[r2SCAN meta-GGA] eta-W₆Ni₆C: temperature coefficient of resistance (TCR) at 300 K = 0.38 % per K, resistivity ρ at T = 77 K = 11 μΩ-cm, 8 nm wire resistivity at 300 K along the best of three axes = 100 μΩ-cm, current-weighted MFP at 300 K = 2.7 nm, Drude momentum relaxation time at 300 K = 11 fs, electronic contribution to the thermal conductivity at 300 K (Wiedemann–Franz law) = 8.8 W/mK
[PBEsol+SOC] Ni2SbTe2 (space group P63/mmc): temperature coefficient of resistance (TCR) at 300 K = 0.35 % per K, resistivity ρ at T = 77 K = 3.8 μΩ-cm, 8 nm wire resistivity at 300 K along the best of three axes = 35 μΩ-cm, current-weighted MFP at 300 K = 8.6 nm, Drude momentum relaxation time at 300 K = 16 fs, electronic contribution to the thermal conductivity at 300 K (Wiedemann–Franz law) = 35 W/mK
[r2SCAN meta-GGA] indium niobium sulfide (InNbS₂) (space group P6̄m2, #187): temperature coefficient of resistance (TCR) at 300 K = 0.36 % per K, resistivity ρ at T = 77 K = 14 μΩ-cm, 8 nm wire resistivity at 300 K along the best of three axes = 83 μΩ-cm, current-weighted MFP at 300 K = 5.4 nm, Drude momentum relaxation time at 300 K = 7.0 fs, electronic contribution to the thermal conductivity at 300 K (Wiedemann–Franz law) = 10 W/mK
[r2SCAN meta-GGA] yttrium aluminum carbide (Y₅Al₃C₄) (space group P4/mbm, #127): temperature coefficient of resistance (TCR) at 300 K = 0.41 % per K, resistivity ρ at T = 77 K = 9.6 μΩ-cm, 8 nm wire resistivity at 300 K along the best of three axes = 72 μΩ-cm, current-weighted MFP at 300 K = 3.7 nm, Drude momentum relaxation time at 300 K = 10 fs, electronic contribution to the thermal conductivity at 300 K (Wiedemann–Franz law) = 7.7 W/mK
[r2SCAN meta-GGA] W-Al compound WAl₅ (space group P6₃22, #182): temperature coefficient of resistance (TCR) at 300 K = 0.41 % per K, resistivity ρ at T = 77 K = 1.1 μΩ-cm, 8 nm wire resistivity at 300 K along the best of three axes = 35 μΩ-cm, current-weighted MFP at 300 K = 24 nm, Drude momentum relaxation time at 300 K = 28 fs, electronic contribution to the thermal conductivity at 300 K (Wiedemann–Franz law) = 68 W/mK
[r2SCAN meta-GGA] Sc-Ni-Ga compound ScNi₂Ga (space group Fm3̄m, #225): temperature coefficient of resistance (TCR) at 300 K = 0.35 % per K, resistivity ρ at T = 77 K = 3.8 μΩ-cm, 8 nm wire resistivity at 300 K along the best of three axes = 26 μΩ-cm, current-weighted MFP at 300 K = 4.9 nm, Drude momentum relaxation time at 300 K = 8.5 fs, electronic contribution to the thermal conductivity at 300 K (Wiedemann–Franz law) = 37 W/mK
[r2SCAN meta-GGA] W-Ru compound WRu₃ (space group P6̄m2, #187): temperature coefficient of resistance (TCR) at 300 K = 0.37 % per K, resistivity ρ at T = 77 K = 2.6 μΩ-cm, 8 nm wire resistivity at 300 K along the best of three axes = 23 μΩ-cm, current-weighted MFP at 300 K = 3.9 nm, Drude momentum relaxation time at 300 K = 5.4 fs, electronic contribution to the thermal conductivity at 300 K (Wiedemann–Franz law) = 40 W/mK
[r2SCAN meta-GGA] Sr-Cu-Ga compound Sr₂CuGa₇ (space group P4̄m2, #115): temperature coefficient of resistance (TCR) at 300 K = 0.35 % per K, resistivity ρ at T = 77 K = 6.5 μΩ-cm, 8 nm wire resistivity at 300 K along the best of three axes = 40 μΩ-cm, current-weighted MFP at 300 K = 5.8 nm, Drude momentum relaxation time at 300 K = 6.7 fs, electronic contribution to the thermal conductivity at 300 K (Wiedemann–Franz law) = 23 W/mK
[PBEsol+SOC] Hf₂SnC MAX phase: temperature coefficient of resistance (TCR) at 300 K = 0.38 % per K, resistivity ρ at T = 77 K = 2.6 μΩ-cm, 8 nm wire resistivity at 300 K along the best of three axes = 25 μΩ-cm, current-weighted MFP at 300 K = 9.8 nm, Drude momentum relaxation time at 300 K = 13 fs, electronic contribution to the thermal conductivity at 300 K (Wiedemann–Franz law) = 45 W/mK
[PBEsol+SOC] Sr2MgAu4Al3 (space group P-4m2): temperature coefficient of resistance (TCR) at 300 K = 0.35 % per K, resistivity ρ at T = 77 K = 8.7 μΩ-cm, 8 nm wire resistivity at 300 K along the best of three axes = 45 μΩ-cm, current-weighted MFP at 300 K = 3.9 nm, Drude momentum relaxation time at 300 K = 6.4 fs, electronic contribution to the thermal conductivity at 300 K (Wiedemann–Franz law) = 18 W/mK
[r2SCAN meta-GGA] terbium nickel carbide (TbNiC₂) (space group Amm2, #38): temperature coefficient of resistance (TCR) at 300 K = 0.40 % per K, resistivity ρ at T = 77 K = 9.0 μΩ-cm, 8 nm wire resistivity at 300 K along the best of three axes = 47 μΩ-cm, current-weighted MFP at 300 K = 4.2 nm, Drude momentum relaxation time at 300 K = 7.2 fs, electronic contribution to the thermal conductivity at 300 K (Wiedemann–Franz law) = 11 W/mK
[r2SCAN meta-GGA] MgAg2In (space group Fm-3m): temperature coefficient of resistance (TCR) at 300 K = 0.34 % per K, resistivity ρ at T = 77 K = 1.3 μΩ-cm, 8 nm wire resistivity at 300 K along the best of three axes = 20 μΩ-cm, current-weighted MFP at 300 K = 22 nm, Drude momentum relaxation time at 300 K = 14 fs, electronic contribution to the thermal conductivity at 300 K (Wiedemann–Franz law) = 120 W/mK
[r2SCAN meta-GGA] Cu₃AsSe₄ (space group P4̄3m, #215): temperature coefficient of resistance (TCR) at 300 K = 0.35 % per K, resistivity ρ at T = 77 K = 8.9 μΩ-cm, 8 nm wire resistivity at 300 K along the best of three axes = 85 μΩ-cm, current-weighted MFP at 300 K = 6.1 nm, Drude momentum relaxation time at 300 K = 13 fs, electronic contribution to the thermal conductivity at 300 K (Wiedemann–Franz law) = 16 W/mK
[PBEsol+SOC] Ta5Sb4 (space group I4/m): temperature coefficient of resistance (TCR) at 300 K = 0.35 % per K, resistivity ρ at T = 77 K = 9.4 μΩ-cm, 8 nm wire resistivity at 300 K along the best of three axes = 66 μΩ-cm, current-weighted MFP at 300 K = 6.2 nm, Drude momentum relaxation time at 300 K = 15 fs, electronic contribution to the thermal conductivity at 300 K (Wiedemann–Franz law) = 14 W/mK
[r2SCAN meta-GGA] Fe-Al compound FeAl₆ (space group Cmcm, #63): temperature coefficient of resistance (TCR) at 300 K = 0.40 % per K, resistivity ρ at T = 77 K = 4.5 μΩ-cm, 8 nm wire resistivity at 300 K along the best of three axes = 44 μΩ-cm, current-weighted MFP at 300 K = 7.0 nm, Drude momentum relaxation time at 300 K = 11 fs, electronic contribution to the thermal conductivity at 300 K (Wiedemann–Franz law) = 18 W/mK
[r2SCAN meta-GGA] Zr-In compound ZrIn₂ (space group I4₁/amd, #141): temperature coefficient of resistance (TCR) at 300 K = 0.35 % per K, resistivity ρ at T = 77 K = 4.2 μΩ-cm, 8 nm wire resistivity at 300 K along the best of three axes = 48 μΩ-cm, current-weighted MFP at 300 K = 11 nm, Drude momentum relaxation time at 300 K = 17 fs, electronic contribution to the thermal conductivity at 300 K (Wiedemann–Franz law) = 31 W/mK
[r2SCAN meta-GGA] Sr-Au-Ga compound SrAu₂Ga₂ (space group P4/nmm, #129): temperature coefficient of resistance (TCR) at 300 K = 0.34 % per K, resistivity ρ at T = 77 K = 6.3 μΩ-cm, 8 nm wire resistivity at 300 K along the best of three axes = 35 μΩ-cm, current-weighted MFP at 300 K = 5.2 nm, Drude momentum relaxation time at 300 K = 6.2 fs, electronic contribution to the thermal conductivity at 300 K (Wiedemann–Franz law) = 25 W/mK
[r2SCAN meta-GGA] Hf2Au (space group I4/mmm): temperature coefficient of resistance (TCR) at 300 K = 0.34 % per K, resistivity ρ at T = 77 K = 4.8 μΩ-cm, 8 nm wire resistivity at 300 K along the best of three axes = 40 μΩ-cm, current-weighted MFP at 300 K = 12 nm, Drude momentum relaxation time at 300 K = 16 fs, electronic contribution to the thermal conductivity at 300 K (Wiedemann–Franz law) = 34 W/mK
[r2SCAN meta-GGA] La-Ru-Rh-Ga compound LaRuRhGa₂ (space group I4̄m2, #119): temperature coefficient of resistance (TCR) at 300 K = 0.35 % per K, resistivity ρ at T = 77 K = 10 μΩ-cm, 8 nm wire resistivity at 300 K along the best of three axes = 79 μΩ-cm, current-weighted MFP at 300 K = 8.3 nm, Drude momentum relaxation time at 300 K = 15 fs, electronic contribution to the thermal conductivity at 300 K (Wiedemann–Franz law) = 14 W/mK
[r2SCAN meta-GGA] CrSi2-type HfSn₂: temperature coefficient of resistance (TCR) at 300 K = 0.35 % per K, resistivity ρ at T = 77 K = 3.7 μΩ-cm, 8 nm wire resistivity at 300 K along the best of three axes = 36 μΩ-cm, current-weighted MFP at 300 K = 9.0 nm, Drude momentum relaxation time at 300 K = 11 fs, electronic contribution to the thermal conductivity at 300 K (Wiedemann–Franz law) = 38 W/mK
[r2SCAN meta-GGA] barium platinum silicide (BaPtSi) (space group P2₁3, #198): temperature coefficient of resistance (TCR) at 300 K = 0.37 % per K, resistivity ρ at T = 77 K = 4.7 μΩ-cm, 8 nm wire resistivity at 300 K along the best of three axes = 74 μΩ-cm, current-weighted MFP at 300 K = 14 nm, Drude momentum relaxation time at 300 K = 26 fs, electronic contribution to the thermal conductivity at 300 K (Wiedemann–Franz law) = 24 W/mK
[r2SCAN meta-GGA] potassium copper selenide (KCu₄Se₃) (space group P4/mmm, #123): temperature coefficient of resistance (TCR) at 300 K = 0.34 % per K, resistivity ρ at T = 77 K = 18 μΩ-cm, 8 nm wire resistivity at 300 K along the best of three axes = 87 μΩ-cm, current-weighted MFP at 300 K = 4.4 nm, Drude momentum relaxation time at 300 K = 12 fs, electronic contribution to the thermal conductivity at 300 K (Wiedemann–Franz law) = 9.0 W/mK
[r2SCAN meta-GGA] Y3Ru2Ge3 (space group Cmcm): temperature coefficient of resistance (TCR) at 300 K = 0.36 % per K, resistivity ρ at T = 77 K = 13 μΩ-cm, 8 nm wire resistivity at 300 K along the best of three axes = 69 μΩ-cm, current-weighted MFP at 300 K = 4.6 nm, Drude momentum relaxation time at 300 K = 13 fs, electronic contribution to the thermal conductivity at 300 K (Wiedemann–Franz law) = 9.4 W/mK
[r2SCAN meta-GGA] B2 YMg (space group Pm-3m): temperature coefficient of resistance (TCR) at 300 K = 0.36 % per K, resistivity ρ at T = 77 K = 5.3 μΩ-cm, 8 nm wire resistivity at 300 K along the best of three axes = 46 μΩ-cm, current-weighted MFP at 300 K = 4.2 nm, Drude momentum relaxation time at 300 K = 9.1 fs, electronic contribution to the thermal conductivity at 300 K (Wiedemann–Franz law) = 24 W/mK
[PBEsol+SOC] BaSn3 (space group P63/mmc): temperature coefficient of resistance (TCR) at 300 K = 0.34 % per K, resistivity ρ at T = 77 K = 7.7 μΩ-cm, 8 nm wire resistivity at 300 K along the best of three axes = 19 μΩ-cm, current-weighted MFP at 300 K = 6.1 nm, Drude momentum relaxation time at 300 K = 6.1 fs, electronic contribution to the thermal conductivity at 300 K (Wiedemann–Franz law) = 21 W/mK
[r2SCAN meta-GGA] copper silicide (CuSi) (space group Immm, #71): temperature coefficient of resistance (TCR) at 300 K = 0.39 % per K, resistivity ρ at T = 77 K = 0.90 μΩ-cm, 8 nm wire resistivity at 300 K along the best of three axes = 14 μΩ-cm, current-weighted MFP at 300 K = 17 nm, Drude momentum relaxation time at 300 K = 15 fs, electronic contribution to the thermal conductivity at 300 K (Wiedemann–Franz law) = 98 W/mK
[PBEsol+SOC] Sc-Ru-Pt-Ga compound Sc₃RuPt₂Ga₃ (space group P6̄2m, #189): temperature coefficient of resistance (TCR) at 300 K = 0.36 % per K, resistivity ρ at T = 77 K = 12 μΩ-cm, 8 nm wire resistivity at 300 K along the best of three axes = 89 μΩ-cm, current-weighted MFP at 300 K = 3.5 nm, Drude momentum relaxation time at 300 K = 8.9 fs, electronic contribution to the thermal conductivity at 300 K (Wiedemann–Franz law) = 10 W/mK
[DFT (PBEsol)] barium niobium oxide (Ba₄Nb₁₄O₂₃) (space group Cmmm, #65): temperature coefficient of resistance (TCR) at 300 K = 0.41 % per K, resistivity ρ at T = 77 K = 7.0 μΩ-cm, 8 nm wire resistivity at 300 K along the best of three axes = 50 μΩ-cm, current-weighted MFP at 300 K = 6.0 nm, Drude momentum relaxation time at 300 K = 15 fs, electronic contribution to the thermal conductivity at 300 K (Wiedemann–Franz law) = 10 W/mK
[r2SCAN meta-GGA] Zr2NiAsP (space group P63/mmc): temperature coefficient of resistance (TCR) at 300 K = 0.37 % per K, resistivity ρ at T = 77 K = 6.3 μΩ-cm, 8 nm wire resistivity at 300 K along the best of three axes = 81 μΩ-cm, current-weighted MFP at 300 K = 11 nm, Drude momentum relaxation time at 300 K = 21 fs, electronic contribution to the thermal conductivity at 300 K (Wiedemann–Franz law) = 17 W/mK
[r2SCAN meta-GGA] Pd-Zn compound Pd₂Zn (space group Pnma, #62): temperature coefficient of resistance (TCR) at 300 K = 0.35 % per K, resistivity ρ at T = 77 K = 1.1 μΩ-cm, 8 nm wire resistivity at 300 K along the best of three axes = 12 μΩ-cm, current-weighted MFP at 300 K = 32 nm, Drude momentum relaxation time at 300 K = 38 fs, electronic contribution to the thermal conductivity at 300 K (Wiedemann–Franz law) = 120 W/mK
[r2SCAN meta-GGA] Ta-Ru compound TaRu₃ (space group P6̄m2, #187): temperature coefficient of resistance (TCR) at 300 K = 0.36 % per K, resistivity ρ at T = 77 K = 3.9 μΩ-cm, 8 nm wire resistivity at 300 K along the best of three axes = 24 μΩ-cm, current-weighted MFP at 300 K = 3.9 nm, Drude momentum relaxation time at 300 K = 5.5 fs, electronic contribution to the thermal conductivity at 300 K (Wiedemann–Franz law) = 32 W/mK
[r2SCAN meta-GGA] yttrium sulfide (Y₅S₇) (space group C2/m, #12): temperature coefficient of resistance (TCR) at 300 K = 0.37 % per K, resistivity ρ at T = 77 K = 11 μΩ-cm, 8 nm wire resistivity at 300 K along the best of three axes = 59 μΩ-cm, current-weighted MFP at 300 K = 8.2 nm, Drude momentum relaxation time at 300 K = 14 fs, electronic contribution to the thermal conductivity at 300 K (Wiedemann–Franz law) = 9.5 W/mK